First-principles data

reaction AlH3(N(CH3)3)* → AlH3* + N(CH3)3* on Ir(111) precovered with 3.1 acac per nm², 1.61 nm² cell, acac: acetylacetonate | r²SCAN+rVV10//rev-vdW-DF2 (remark: the same calculation in rev-vdW-DF2 missed its lab check on clean surfaces' barriers; a bond is so stretched that an adsorbate may be little more than its pieces; the layer rearranges into a higher form than its reference, and a lower one may exist; an adsorbed state may be short-lived; it may split as it lands; the layer has a lower arrangement that the search missed; the barrier may be far too high, as the path may not begin at the reactant's lowest pose; the search may have missed a lower arrangement of the layer; only an estimate, as no saddle converged) | forward activation barrier from the adsorbed reactant: 1.76 eV
*MoO₂F₂ → *MoO₂F + *F on C₂H₅*-precovered Mo(110), 3.6 C₂H₅* nm⁻², supercell area of 1.12 nm² | RPBE//rev-vdW-DF2 | forward activation barrier from the adsorbed reactant: 0.53 eV | apparent activation energy relative to the gas-phase reactant: -1.52 eV | ΔETS relative to the clean surface (gas-phase reference for both): 0.51 eV
the reaction RuOF4* → RuOF3* + F* on Ru(0001) precovered with 7.9 CO per nm², 1.02 nm² cell | RPBE//rev-vdW-DF2 | forward activation barrier from the adsorbed reactant: 0.37 eV | apparent activation energy relative to the gas-phase reactant: -0.72 eV | ΔETS relative to the clean surface (gas-phase reference for both): 2.13 eV
the reaction RhCl(CO)* → RhCl* + CO* on Rh(211) precovered with 5.6 CO per nm², 1.07 nm² cell | optB88-vdW//rev-vdW-DF2 (remark: the same calculation in rev-vdW-DF2 missed its lab check on clean surfaces' barriers; an adsorbed state may be short-lived; the saddle has no imaginary mode on a rigid slab; the saddle is mainly another motion than the bond's breaking) | forward activation barrier from the adsorbed reactant: 0.10 eV